Computed values

CaPtBr5 in C2/c, monoclinic by r2SCAN+rVV10 → CIE L* 60, a* 3, yellowness (b*) 11, chroma C* 11